Computed values

Y2Cu2O2SeS (P4mm); DFT-r2SCAN (remark: signs depend on the cell's orientation); piezoelectric coefficient e15 0.38 C m⁻²; piezoelectric coefficient e31 0.13 C m⁻²; piezoelectric coefficient e33 0.21 C m⁻²
OSeZr (P213); DFT-r2SCAN (remark: signs depend on the cell's orientation); piezoelectric coefficient e14 -0.34 C m⁻²
BaAu2SiSe3S (P1); r²SCAN+rVV10 and r²SCAN (remark: signs depend on the cell's orientation); piezoelectric coefficient e21 -0.01 C m⁻²; piezoelectric coefficient e22 -0.07 C m⁻²; piezoelectric coefficient e23 -0.09 C m⁻²; piezoelectric coefficient e24 0.07 C m⁻²; piezoelectric coefficient e25 0.04 C m⁻²; piezoelectric coefficient e26 -0.17 C m⁻²
ordered Ba1.5Sr0.5Si (Pmc21); DFT-r2SCAN (remark: signs depend on the cell's orientation); piezoelectric coefficient e15 0.03 C m⁻²; piezoelectric coefficient e24 -0.14 C m⁻²; piezoelectric coefficient e31 0.02 C m⁻²; piezoelectric coefficient e32 -0.22 C m⁻²; piezoelectric coefficient e33 0.01 C m⁻²
AsBFH4NO4 (Cc); r²SCAN+rVV10 and r²SCAN (remark: signs depend on the cell's orientation); piezoelectric coefficient e31 -0.09 C m⁻²; piezoelectric coefficient e32 -0.02 C m⁻²; piezoelectric coefficient e33 -0.18 C m⁻²; piezoelectric coefficient e35 -0.04 C m⁻²
GaO6RuSb (P42nm); r²SCAN and HSE06 (remark: signs depend on the cell's orientation); piezoelectric coefficient e15 0.13 C m⁻²; piezoelectric coefficient e31 0.08 C m⁻²; piezoelectric coefficient e33 0.09 C m⁻²
FeNa4O3 (Cc); r²SCAN+U and HSE06 (remark: signs depend on the cell's orientation); piezoelectric coefficient e31 0.00 C m⁻²; piezoelectric coefficient e32 0.10 C m⁻²; piezoelectric coefficient e33 0.19 C m⁻²; piezoelectric coefficient e35 -0.15 C m⁻²
CoCr4MgO8 (I-4m2); r²SCAN+U and HSE06 (remark: signs depend on the cell's orientation); piezoelectric coefficient e15 0.12 C m⁻²; piezoelectric coefficient e31 0.15 C m⁻²
C2F5LaN4Sr3 (Cm); DFT-r2SCAN (remark: signs depend on the cell's orientation); piezoelectric coefficient e11 -0.20 C m⁻²; piezoelectric coefficient e12 -0.43 C m⁻²; piezoelectric coefficient e13 0.04 C m⁻²; piezoelectric coefficient e15 0.16 C m⁻²; piezoelectric coefficient e24 0.02 C m⁻²; piezoelectric coefficient e26 -0.45 C m⁻²
CaHfO6Y2 (R3); DFT-r2SCAN (remark: signs depend on the cell's orientation); piezoelectric coefficient e11 -0.13 C m⁻²; piezoelectric coefficient e14 0.07 C m⁻²; piezoelectric coefficient e15 -0.19 C m⁻²; piezoelectric coefficient e22 -0.01 C m⁻²; piezoelectric coefficient e31 -0.30 C m⁻²; piezoelectric coefficient e33 -0.71 C m⁻²
GePdS (Pca21); DFT-r2SCAN (remark: signs depend on the cell's orientation); piezoelectric coefficient e15 0.27 C m⁻²; piezoelectric coefficient e24 0.16 C m⁻²; piezoelectric coefficient e31 0.58 C m⁻²; piezoelectric coefficient e32 -0.07 C m⁻²; piezoelectric coefficient e33 -0.18 C m⁻²
PtSi3P2 (P1); DFT-r2SCAN (remark: signs depend on the cell's orientation); piezoelectric coefficient e21 0.08 C m⁻²; piezoelectric coefficient e22 -0.30 C m⁻²; piezoelectric coefficient e23 0.10 C m⁻²; piezoelectric coefficient e24 0.07 C m⁻²; piezoelectric coefficient e25 0.01 C m⁻²; piezoelectric coefficient e26 0.05 C m⁻²
AsGaGeSe (P3m1); r²SCAN+rVV10 and r²SCAN (remark: signs depend on the cell's orientation); piezoelectric coefficient e15 0.05 C m⁻²; piezoelectric coefficient e22 0.10 C m⁻²; piezoelectric coefficient e31 0.14 C m⁻²; piezoelectric coefficient e33 0.01 C m⁻²
AgAl3As2Te2 (P-4m2); r²SCAN+rVV10 and r²SCAN (remark: signs depend on the cell's orientation); piezoelectric coefficient e15 0.01 C m⁻²; piezoelectric coefficient e31 0.05 C m⁻²
Lu5O24Y11 (P1); DFT-r2SCAN (remark: signs depend on the cell's orientation); piezoelectric coefficient e31 -0.01 C m⁻²; piezoelectric coefficient e32 0.00 C m⁻²; piezoelectric coefficient e33 0.00 C m⁻²; piezoelectric coefficient e34 -0.01 C m⁻²; piezoelectric coefficient e35 0.00 C m⁻²; piezoelectric coefficient e36 0.00 C m⁻²
O2Rb2Sn (P212121); DFT-r2SCAN (remark: signs depend on the cell's orientation); piezoelectric coefficient e14 -0.08 C m⁻²; piezoelectric coefficient e25 -0.09 C m⁻²; piezoelectric coefficient e36 -0.05 C m⁻²